Calculated properties

PBEsol ΔSCF on r2SCAN+rVV10 geometries predicts that an N atom (bonded to C and Mo, and to Cu of the surface) of intact adsorbed Mo(NtBu)2(NMe2)2 on bare Cu(111) (coverage 0.67 per nm²) (remark: its lab check passed, but had no case like this) has a N 1s binding energy (referenced to the Fermi level, calibrated to one measured line) of 397.76 eV.
r2SCAN with a full core hole predicts that an O atom (neighbours Ga at 1.85 Å (which has 4 O), In at 2.02 Å (5 O), In at 2.09 Å (5 O)) in amorphous In-Ga-Zn oxide (In:Ga:Zn = 4:1:1) (defect-free, quenched sample 6, rearranged to a lower form, 1 eV broadening, energy scale calibrated to ZnO's measured peak) (remark: such values missed their lab check; a learned potential made the glass) has an onset energy of the oxygen K-edge NEXAFS spectrum at the 0.25 Mb level of 531.90 eV, an intensity-weighted mean energy of the O K-edge absorption (528–548 eV) of 538.57 eV, an energy of the 1st of 3 peaks in the oxygen K-edge X-ray absorption spectrum of 534.4 eV, an energy position of oxygen K-edge XANES peak 2 of 3 of 537.2 eV and an O K-edge XAS peak energy E_peak (3rd of 3) of 545.7 eV.
r2SCAN+rVV10//rev-vdW-DF2 gives HI adsorbed on Ru(0001) precovered with 1.3 PhEt per nm² (1.59 nm² cell, PhEt: ethylbenzene) (remark: the same calculation in rev-vdW-DF2 missed its lab check on clean surfaces; an adsorbed state may be short-lived; the clean surface's cell may differ in width) a ΔE_ads relative to the clean surface (positive = weaker adsorption) of 0.00 eV.
HISS gives the lithium–lithium complex (Li_Zn–Li_Zn) in InGaZnO4 (P2/m, no. 10) (ordered cations, spin moment of 1 μB in the -1 charge state and 0 μB in the -2 charge state) (remark: the pair isn't bound at some charges; the carrier changes its orbital on the way; from an extrapolated curve; such barriers missed their lab check, and real ones can be far lower) a classical activation energy for hole capture at charge -2, from the CC diagram of 0.00 eV.
LAK on r2SCAN geometries predicts that a Ga atom (bonded to 5 O at 1.83 to 2.12 Å) in amorphous gallium zinc oxide with an atomic Ga:Zn ratio of 1:1 (undefected host, quenched structure no. 3) (remark: such values missed their lab check; a learned potential made the glass) has a ⁷¹Ga quadrupole coupling C_Q (eQV_zz/h) of 14.3 MHz.
r2SCAN+rVV10 predicts that the HfO2 (Pbcn) (010) surface (Δμ(H2O) of -1.0 eV w.r.t. an isolated water molecule at 0 K, minimum-energy termination located) (remark: not checked against measurements) has a water coverage of 7.8 H2O per nm².
DD-PBE0 on HSE06 geometries predicts that the bismuth–gold complex (Bi_Si–Au_Si) in Si-I (charge -1, spin 1/2, about C1 symmetry, nucleus: Si with 3 Si at 2.32 to 2.36 Å and 1 Au at 2.38 Å, with the most spin) has a Voronoi spin population of the atom of 0.185 electrons.
ωB97M-V//r2SCAN+rVV10 gives SiMe3(NMe2) adsorbed on GaAs(110), with one OH on each top Ga and one H on each top As (non-dissociative adsorption, θ = 0.74 nm⁻²) (remark: not checked against measurements; the surface is metastable, as it has a lower form; at best metastable, as a reacted form is lower in r2SCAN+rVV10) an adsorbate binding energy Eb (more negative = stronger binding) of -0.74 eV.
r²SCAN predicts that polar orthorhombic (Pca21) HfO2 with Ca on 6.25% of the cation sites and W on 6.25% of the cation sites (0 GPa, one Hf28Ca2W2O64 quasirandom supercell, spatially uniform +P to −P switching, tetragonal pathway) (remark: not checked against measurements) has a barrier height for polarization switching of 45.1 meV per formula unit, an E_reversed − E_initial (dopants fixed in place) of -9.1 meV per formula unit and a spontaneous polarisation along c, taken as half the switched charge of 50.9 μC cm⁻².
r²SCAN gives interstitial O near the interface of amorphous HfO2 on amorphous In2O3 (1.0 Å into the amorphous In2O3 from interface 1, bonded to 1 Hf + 2 In at charge +2, bonded to 2 Hf + 2 In at charge -2) (remark: one site in one model; the glass itself may hold the carrier; the defect moves or rebonds away from this site; not converged with the cell's size; its depth differs with its charge; the same calculation in HSE06 missed its lab check) a (0/-2) charge transition level above the VBM of amorphous In2O3 of 0.85 eV.
r²SCAN gives an O atom (bonded to 1 In and 2 Ga; to 2 In and 2 Ga without the defect; 2.89 Å from the defect) at an O vacancy (charge 0; the missing O was bonded to 1 In and 2 Ga; nearest metals Ga at 1.7 Å, In at 1.8 Å, Ga at 2.4 Å, Ga at 3.4 Å and Ga at 3.4 Å) in amorphous indium gallium oxide with an atomic In:Ga ratio of 1:2 (remark: such values missed their lab check; a learned potential made the glass; it may ionize in a larger cell) a ¹⁷O quadrupolar coupling constant C_Q of -3.23 MHz and an electric field gradient asymmetry parameter of 0.88.
rev-vdW-DF2 gives the band of the C-H stretch of CH bonded to two C and three Mo (mixed with the C-H stretch of CH bonded to two C, Mo and Pt; the higher in wavenumber of 2 such; one mode per cell) at the reacting site after the step Pt(MeCp)Me3 → Pt(MeCp)Me2* + Me* on adsorbate-free Mo(110) (simulation cell of 1.1 nm²) (remark: such values missed their lab check in r2SCAN+rVV10; other bonds also changed, which the equation doesn't show; the product may have lower forms) a harmonic vibrational frequency of 2933 1/cm.
HSE06 ΔSCF on r2SCAN+rVV10 geometries predicts that a Cl atom (bonded to Ti of the surface) of reacted SiMe3Cl (split into C3H9Si (on O) and Cl (on Ti)) on bare rutile TiO2(110) (coverage 0.87 per nm²) (remark: not checked against measurements; other products may be lower) has a Cl 2p3/2 binding energy shift relative to Cl bonded to Si in gas-phase trimethylchlorosilane of -1.32 eV.
r²SCAN predicts that an O atom (of a hydroxyl; neighbours Ga at 1.96 Å (which has 5 O), Ga at 2.28 Å (5 O), In at 2.28 Å (6 O); H at 0.990 Å; 0.99 Å from the defect) at interstitial H (charge +1; as a hydroxyl; nearest metals Ga at 2.4 Å, In at 2.6 Å, Ga at 2.7 Å, In at 2.7 Å and Ga at 2.8 Å) in amorphous indium gallium oxide with an atomic In:Ga ratio of 2:1 (remark: not checked against measurements; a learned potential made the glass; without the cell's charged background, about 0.2 eV higher per unit of positive charge; with the core hole its sign may differ) has an initial-state O 1s binding energy relative to the average for oxygen in the defect-free film of 1.25 eV and a defect-induced initial-state shift in the O 1s binding energy of the same atom of 1.41 eV.
GGA-PBEsol predicts that B1-phase AlN with Mg occupying 25% and W occupying 8.33% of cation sites (zero stress, one Al32Mg12W4N48 special quasirandom structure (SQS)) (remark: the same calculation in HSE06 missed its lab check) has a theoretical band gap (counting any defect levels) of 0.9 eV.
r2SCAN ΔSCF on r2SCAN+rVV10 geometries predicts that a surface O atom (bonded to H and 3 La; donating an H bond to O; 0.1 Å below the adsorbate-free surface's top heavy atom) beside the adsorbed product of the step O-H* + O-Hf(C5H5)(NMe2)2* → (O)2Hf(C5H5)(NMe2)* + HNMe2 (earlier: HfCp(NMe2)3 binds at O-H and loses NMe2 as HNMe2) on hydroxylated hexagonal La2O3(0001), with 10.0 OH per nm² (coverage 0.83 per nm²) (remark: its lab check passed, but had no case like this; one of several forms of this termination; the surface is metastable, as it has a lower form; the substrate's O line converged slowly; the product may have lower forms; a little less sure, as it converged slowly) has an O 1s BE shift from the substrate signal of 1.88 eV and a final-state relaxation term in BE(O 1s) − BE(substrate O 1s) of 1.25 eV.
HISS predicts that a palladium dopant on an aluminum site (Pd_Al) in wurtzite AlN (M_tot = 2 μ_B at q = +1, M_tot = 3 μ_B at q = 0) (remark: such values missed their lab check) has a relaxation energy in charge state +1, from the equilibrium geometry of charge state 0 of 0.67 eV, a Huang-Rhys parameter for charge state +1, from the relaxed geometry of charge state 0 of 15, an effective phonon frequency ħΩ for charge state +1 in the +1/0 configuration coordinate diagram of 37 meV, a relaxation energy in charge state 0, from the equilibrium geometry of charge state +1 of 0.75 eV, a Huang-Rhys parameter for charge state 0, from the relaxed geometry of charge state +1 of 16 and an effective phonon frequency ħΩ for charge state 0 in the +1/0 configuration coordinate diagram of 39 meV.
LAK on r2SCAN geometries predicts that an O atom (bonded to 1 In, 2 Ga and 1 Zn at 1.98 to 2.14 Å) in amorphous In-Ga-Zn oxide (In:Ga:Zn = 1:3:2) (defect-free, quenched sample 6) (remark: such values missed their lab check; a learned potential made the glass) has a ¹⁷O quadrupolar coupling constant C_Q of -1.08 MHz.
r2SCAN+rVV10 gives wurtzite AlN:Mg,Zr (25 cation% Mg, 25 cation% Zr, substituted only in every second basal plane) (homogeneous ferroelectric switching via the layered hexagonal (h-BN-like) state, Al24Mg12Zr12N48 supercell, zero external stress) (remark: not checked against measurements) a barrier height for polarization switching of 68.0 meV per formula unit, an E_reversed − E_initial (dopants fixed in place) of 0.0 meV per formula unit and a spontaneous polarisation along c, taken as half the switched charge of 111.2 μC cm⁻².
rev-vdW-DF2 predicts that WO2Cl2* → WO2Cl* + Cl* on tetragonal WSi2(112), Si-terminated, 4.8 CH3 nm⁻² precoverage (A = 1.24 nm²) (remark: this method missed its lab check on clean surfaces' barriers; the surface itself rearranges; the layer rearranges into a higher form than its reference, and a lower one may exist; the barrier may be far too high, as the path may not begin at the reactant's lowest pose; the saddle has no imaginary mode on a rigid slab) has an activation energy from the adsorbed reactant of 1.19 eV.
r2SCAN molecular dynamics predicts that the recoil ejection of Al from the surface of pristine Al(110) after an uptake of 6.7 Cl atoms nm⁻² (θ = 0° kick along the outward normal to Al, anchored by 7 Al-Al and 2 Al-Cl bonds, 2.08 Å below the highest atom, 0.90 nm² cell, 0 K) (remark: not checked against measurements) has an estimated kinetic energy of outward center-of-mass motion of escaped AlCl2 for a recoil of 8.192 eV of 0.06 eV.
DD-r2SCAN predicts that the vacancy–silicon complex (v_P–Si_In) in zinc-blende InP (ground-state configuration in each charge state) has a (0/+1) charge transition level above the VBM of 0.81 eV, a pressure coefficient of the (+1/0) charge transition level with respect to the valence band edge of -28 meV/GPa and a ∂(E_CBM − ε(+1/0))/∂P of 116 meV/GPa.
RPBE//r2SCAN+rVV10 predicts that the reaction O(g) → O(surface) on initially bare Si-Co-Si-trilayer-terminated CoSi2(111) after adsorption of 12.8 O per nm² (cell area 1.10 nm²) (remark: not checked against measurements; a rebuilt layer, which a real surface needn't reach) has a cumulative average reaction energy up to this coverage, starting from zero of -6.42 eV.
DD-PBE0 on HSE06 geometries gives the phosphorus–manganese complex (P_N–Mn_Ga) in wurtzite GaN (charge +1, spin 3/2, about Cs symmetry, nucleus: Ga with 4 N at 1.92 to 1.98 Å, 2.89 Å from the atom with the most spin, mean of 2 alike) (remark: the isotropic part lacks core polarization) an isotropic hf interaction constant a of ⁶⁹Ga of 14.8 MHz and a ⁶⁹Ga anisotropic hyperfine parameter b (A∥ = a + 2b) of 1.16 MHz.